Simulation summary

According to HSE06+D3(BJ), interstitial H near the interface of amorphous Al2O3 on SnO(001) (4.9 Å into the amorphous Al2O3 from interface 2, bonded to 1 O at charge +1, bonded to 2 Al at charge -1, Fermi level at the VBM of SnO, against H2 molecules) (remark: one site in one model; its depth differs with its charge; not checked against measurements) has an E^f (q = -1) of 1.21 eV.
According to ωB97M-V/SMD//B3LYP-D4, Ge-Si bond oxidation in an aqueous medium with HO$_2$⁻ as the oxidant (SiGe represented by a GeH$_2$(SiH$_3$)-SiH$_3$ cluster) (4 additional explicit water molecules, 1 M etchant, stepwise oxidation) (remark: this method missed its lab check) has a Gibbs free energy of the product complex relative to the separated reactants at 25 °C of -415.3 kJ mol⁻¹.
At the binary-encounter-Bethe (BEB) theory on G0W0 levels//ωB97X-D3(BJ) level, gaseous Hf(OiPr)2 (name: diisopropoxohafnium) (remark: not checked against measurements) shows a total electron ionization cross section at 8 eV of 0.952 Å², a total electron ionization cross section at 10 eV of 1.98 Å², a total electron ionization cross section at 12 eV of 3.22 Å², a total electron ionization cross section at 15 eV of 5.88 Å², a total electron ionization cross section at 20 eV of 11.6 Å² and a total electron ionization cross section at 30 eV of 19.4 Å².
At the PBEsol ΔSCF on HSE06 geometries level, a Si atom (bonded to 4 O at 1.61 to 1.64 Å; 3.5 Å from the defect's centre; 2.4 Å into the amorphous SiO2 from the interface) at interstitial H (charge +1; 2.0 Å into the amorphous SiO2 from the interface) in a stack of bilayer of a-ZrO$_2$ on top of a-SiO$_2$ (remark: atoms' shifts narrowly missed their lab check; one small model of the interface; the frozen core made Si's shifts 12% too large in test molecules) shows a XPS binding-energy shift of Si 2p from the same atom's defect-free value of 0.14 eV, a Si 2p core-level shift in the initial-state approximation, with respect to the same atom in the absence of the defect of 0.12 eV and a final-state (screening) contribution to the Si 2p binding energy shift relative to the same atom in the defect-free structure of 0.02 eV.
At the HSE06 level, Al interstitial within a freestanding 2H-MoSe$_2$ monolayer (remark: the same atoms are lower as another defect; such sites, shapes and spins missed their lab check) shows a distance from Al to the nearest Se atom, charge state q = +1 of 2.34 angstrom, a Bader charge of the Al atom in charge state +1 of 2.05 e, a total magnetic moment (spin only) in charge state 0 of 1 μ_B, a distance from Al to the nearest Se atom, charge state q = 0 of 2.34 angstrom, a Bader charge of the Al atom in charge state 0 of 2.05 e and a total magnetic moment (spin only) in charge state -1 of 0.0 μ_B.
At the r²SCAN level, Ti replacing In ($\mathrm{Ti_{In}}$) in zinc-blende InP in F-43m (μ$_{tot}$(q = +1) = 0 μB, μ$_{tot}$(q = 0) = 1 μB) (remark: such values missed their lab check) shows an emission bandwidth at 0 K for electron capture by a center of charge +1 of 0.14 eV and a FWHM at 0 K of the luminescence from hole capture by a centre of charge 0 of 0.15 eV.
According to HSE06 ΔSCF on r²SCAN geometries, a Zn atom (neighbours O at 1.94, 1.99, 2.02 and 2.08 Å; nearest metal Ga at 3.08 Å; 3.8 Å from the defect) at an O vacancy (charge +2; the missing O was bonded to 1 In, 2 Ga and 1 Zn; nearest metals In at 2.0 Å, Ga at 2.0 Å, Zn at 2.2 Å, Ga at 2.4 Å and Ga at 3.4 Å) in amorphous In-Ga-Zn oxide (In:Ga:Zn = 2:3:1) (remark: not checked against measurements; a learned potential made the glass; includes a lasting rearrangement of the glass; without the cell's charged background, about 0.2 eV higher per unit of positive charge) has a Zn 2p chemical shift in binding energy, referenced to the average of all Zn sites in the defect-free film of 0.15 eV.
According to PBEsol (partly with r²SCAN force constants) + T-matrix, In on C's site in C in Fd-3m (charge +1, 2 unpaired electrons) (remark: not checked against measurements; leaves out scattering by the defect's spin or reorientation; rough, as its spin state depends on the k-points) has a ν$_{res}$, lowest resonant scattering frequency of phonons, sharp or broad, from phase shifts of 5.2 THz.
According to HSE06 on r²SCAN geometries, a Ga atom (bonded to 4 O; 3.17 Å from the defect) at an O vacancy holding one H (charge +1; as H on metal; the missing O was bonded to 2 Ga and 1 Zn; nearest metals Ga at 1.7 Å, Zn at 3.0 Å, Ga at 3.0 Å, Ga at 3.2 Å and Ga at 3.5 Å) in amorphous oxide of Ga and Zn in the atomic ratio 2:1 (remark: such values missed their lab check; a learned potential made the glass; includes a lasting rearrangement of the glass) has a ⁷¹Ga quadrupolar coupling constant C_Q of 20.3 MHz.
According to HSE06, Li on Be's site next to interstitial H in wurtzite BeO in P63mc (in its lowest form at each charge) (remark: not checked against measurements) has a charge-state transition level (+1/0) referenced to the VBM of 0.14 eV, a pressure coefficient of the (+1/0) charge transition level with respect to the valence band edge of -1 meV/GPa and a pressure coefficient of the depth of the (+1/0) charge transition level below the conduction band edge of 51 meV/GPa.
According to HSE06 + transition-state theory with r²SCAN prefactors, interstitial H in amorphous In-Sn oxide (In:Sn = 5:1) (mean over samples) (remark: a learned potential made the glass; the activation energy is too high, to judge by measurements on In-Ga-Zn oxides) has an activation energy of the defect's diffusivity at charge +1, 100 to 400 °C of 1.31 eV.
According to ωB97X-D3(BJ), the transition state of the gas-phase oxidative addition Mo(CH2CHCHCH2)2 + H2 → MoH2(CH2CHCHCH2)2 (triplet path, step 1 of 2) has a length of the H-H bond cleaved in the reaction of 0.77 angstrom, a Mayer bond index of the scissile H–H bond of 0.91, a bond distance d_Mo–H of the shorter bond created by the reaction of 2.61 angstrom, a Mo–H bond order (Mayer) for the shorter of the bonds formed in the reaction of 0.09, a r(Mo–H) for the longer of the bonds formed in the reaction of 2.80 angstrom and a bond order from Mayer analysis of the longer Mo–H bond formed on going from reactants to products of 0.08.
At the DD-PBE0 on HSE06 geometries level, the complex formed by Sc replacing Hf and Ti replacing Hf ($\mathrm{Sc_{Hf}}$–$\mathrm{Ti_{Hf}}$) in ferroelectric orthorhombic HfO$_2$ (charge 0, spin 1/2, about C1 symmetry, nucleus: Sc with 7 O at 2.05 to 2.38 Å, part of the defect, 2.38 Å from the atom with the most spin) (remark: a lower, rearranged state exists; the electron may be partly the host's own) shows a Voronoi spin population of the atom of -0.006 electrons.
At the transition-state theory on PBEsol with r²SCAN+rVV10's prefactor level, a P monomer on Mg(0001) (remark: the same calculation in r2SCAN+rVV10 missed its lab check on barriers) shows a hopping rate per path in the easiest direction at 25 °C of 1.5e+09 s⁻¹, a hopping rate per path in the easiest direction at 100 °C of 7.8e+09 s⁻¹, a hopping rate per path in the easiest direction at 250 °C of 5.1e+10 s⁻¹ and a hopping rate per path in the easiest direction at 400 °C of 1.4e+11 s⁻¹.
At the rev-vdW-DF2 level, the band of the antisymmetric C-H stretch of CH3 bonded to Ga (2 modes per cell) at the reacting site after the step GaMe3 → GaMe2* + Me* on uncovered (110) face of molybdenum (computational cell 1.1 nm² in area) (remark: the product may have lower forms) shows an avg. bond length (stretching bonds) of 1.100 angstrom.
At the harmonic transition-state theory on optB88-vdW//rev-vdW-DF2 level, the reaction SiHI3* → SiI3* + H* on Si-terminated hexagonal MoSi2(10-11) (remark: the same calculation in rev-vdW-DF2 missed its lab check on barriers; the surface itself rearranges; an adsorbate has partly split; the saddle is mainly another motion than the bond's breaking; further bonds break past the saddle) shows a log10(k$_{rev}$/s⁻¹) at 300 °C, per site at unit coverages of 1.8.